Calculated properties

Task: estimate the DFT (PBEsol) result for Ba2 Cr1 Nb1 O5 S1 (I4mm) (remark: not the ground state).
Answer: K0 123 GPa

Q: What does hybrid DFT (HSE06) give for Al1 B3 Ga1 N5 (R3m) ((0001) in-plane biaxial strain of +1.5%, no out-of-plane cell relaxation)?
A: The calculated direct band gap is 4.959 eV, the strain-induced change in total energy is 7.264 meV per atom and the mean biaxial stress (tension positive) is 9.647 GPa.

Task: estimate the DFT (r2SCAN) result for Au1 Ga2 Ti1 (P4/mmm) (remark: without LO-TO splitting).
Answer: highest optical phonon frequency at Γ 250 cm-1

Q: What does r²SCAN+D3(BJ) give for C1 Cu1 N1 Se1 (P63mc) (remark: without LO-TO splitting)?
A: The highest optical phonon frequency at Γ is 2199 cm-1.

Task: estimate the DFT (PBEsol) result for ScHfPtZn (P4mm).
Answer: electron-phonon resistivity at 300 K 46 μΩ cm

Task: estimate the hybrid DFT (HSE06) result for LiVCoAl (F-43m) (+1.2% biaxial strain in the (001) plane) (remark: without LO-TO splitting).
Answer: highest optical phonon frequency at Γ 539 cm-1

Task: estimate the GLLB-SC result for Cd1 Pb3 S1 Se3 (Cm) (remark: doubtful).
Answer: electron effective mass m* 0.22 mₑ

Task: estimate the DFT (PBEsol) result for Ba2 O8 Re2 Sr1 (R-3m) (remark: not the ground state).
Answer: V/N 16 A^3/atom